Ca3Pt2Al2 (space group Pbcm, #57)
functional: DFT (r2SCAN)
number of electrons in occupied 5d states per Pt atom: 9.3
E_F-referenced center of mass of the occupied Pt 5d partial DOS: -3.47 eV
number of electrons in occupied 3p states per Al atom: 2.8
E_F-referenced center of mass of the occupied Al 3p partial DOS: -2.20 eV

PrCoC2 (space group Cc, #9)
functional: DFT (r2SCAN)
elastic constant C46: 4.6 GPa

CaLaPdSn2 (space group C2/m, #12)
functional: DFT (r2SCAN)
interband imaginary permittivity ε″ at 0.5 eV: 21
interband imaginary permittivity ε″ at 0.75 eV: 18
interband imaginary permittivity ε″ at 1 eV: 18
interband imaginary permittivity ε″ at 1.25 eV: 17
interband imaginary permittivity ε″ at 1.5 eV: 19
interband imaginary permittivity ε″ at 2 eV: 17

Cs2PaUSe6 (space group Fm-3m, #225)
functional: r²SCAN+rVV10 shifted to the HSE06 gap
n_∞: 3.05
high-frequency dielectric constant ε_∞: 9.29
n at 589 nm: 2.62
threshold energy for direct absorption of 1 per micrometer: 1.06 eV
theoretical offset of the absorption onset above the band gap: 0.04 eV
threshold energy for direct absorption of 10 per micrometer: 1.19 eV

Sr2Pt4Al3Sn (space group P-4m2, #115)
functional: DFT (r2SCAN)
minimum platinum–aluminum bond distance d_min: 2.50 Å
minimum platinum–tin bond distance d_min: 2.65 Å
minimum strontium–platinum bond distance d_min: 3.31 Å

RbBeTiTe3 (space group P21/m, #11)
functional: r²SCAN+rVV10
mean atoms-in-molecules (AIM) basin volume for Rb: 28.6 Å3
mean atoms-in-molecules (AIM) basin volume for Be: 3.0 Å3
mean atoms-in-molecules (AIM) basin volume for Ti: 12.0 Å3
mean atoms-in-molecules (AIM) basin volume for Te: 44.2 Å3

La2Mg6In3 (space group P-62m, #189)
functional: DFT (r2SCAN)
density of electronic states at ε_F: 0.54 per eV per atom

Y2IrAl4Ge2 (space group I4/mmm)
functional: DFT (r2SCAN)
minimum iridium–aluminum bond distance d_min: 2.49 Å
minimum aluminum–germanium bond distance d_min: 2.81 Å
minimum yttrium–germanium bond distance d_min: 2.97 Å

HfV3B4 (space group Pmm2)
functional: DFT (r2SCAN)
⟨ε_2^inter⟩ (800–2500 nm): 37

Ni2RhPd (space group Pmmm)
functional: DFT (r2SCAN)
average partial charge on nickel by Bader partitioning: 0.23 e
average partial charge on rhodium by Bader partitioning: -0.18 e
average partial charge on palladium by Bader partitioning: -0.27 e

Ca3Pd2Zn4 (space group C2/m, #12)
functional: DFT (r2SCAN)
width of the hyperbolic region: 0.00 eV
⟨ε_2^inter⟩ (800–2500 nm): 33

Zr2C (space group R-3m, #166)
functional: DFT (r2SCAN)
K_0: 123 GPa

La3Cu2Zn2P4 (space group P-3m1, #164)
functional: DFT (r2SCAN)
enthalpy of formation: -1.0 eV/atom

Ba2AuZn (space group R3m, #160)
functional: r²SCAN+rVV10
mean atomic volume: 39 Å^3/atom

Sr10MnRu4O20 (space group I4/mmm), 99Ru Mössbauer spectrum
functional: DFT (r2SCAN)
site-averaged isomer shift δ_IS (rel. to Ru metal): -0.25 mm/s

Hf2Pd2Cu2InGa (space group P-4m2, #115)
functional: DFT (r2SCAN)
EFG V_zz (Ga): 0.79 ×10²¹ V/m²
asymmetry parameter of the electric field gradient at Ga: 0.00
magnitude of the Ga quadrupole coupling constant: 3.28 MHz
maximum gallium nuclear quadrupole resonance (NQR) frequency: 1.64 MHz